Simulation summary

Formula & Symmetry & System & Functional & Remark & Result \\
\hline
tetragonal Al1 Ba1 Mg1 & I4/mmm & +2% uniaxial strain along [110] & HSE06 hybrid DFT & - & lowest zone-center optical phonon frequency (negative if imaginary) 67.47 cm^-1 \\
triclinic Au5 Sn1 & P-1 & - & DFT (PBEsol) & - & DOS within ~0.4 eV of E$_{F}$ 0.326 states/eV per atom; largest normal-mode wavenumber at the simulation cell's Brillouin-zone center 133.4 cm^-1 \\
monoclinic Cd2 Se1 Te3 Zn2 & Cm & - & r2SCAN meta-GGA & - & ρ 5.629 g/cm3; mean nearest-neighbor separation 2.620 Å; a-axis lattice constant 14.63 Å; cell length b 4.378 Å; cell parameter along the c axis 7.644 Å; conventional unit-cell parameter β 100.0 ° \\
Sr2ZrSnO6 & C2/m & - & r2SCAN meta-GGA & - & E$_{f}$ -3.05 eV/atom \\
cubic Cu1 Ir2 Ta1 & Fm-3m & - & r2SCAN meta-GGA & - & ρ 18.00 g/cm3; mean nearest-neighbor separation 2.661 Å; a-axis lattice constant 6.145 Å; average distance from the Ta site to its 8 nearest neighbors 2.661 Å \\
monoclinic In3 O8 Sc1 Sr2 & Cm & - & DFT (PBEsol) & - & electron effective mass 0.33 m₀ \\
tetragonal Co1 Pd3 & P4/mmm & -1% biaxial strain in the (001) plane & HSE06 hybrid DFT & without LO-TO splitting & highest optical phonon frequency at Γ 241 cm^-1 \\
orthorhombic C1 Ge3 Pb4 & Amm2 & - & r2SCAN+SOC & - & atomic volume 31.4 A^3/atom \\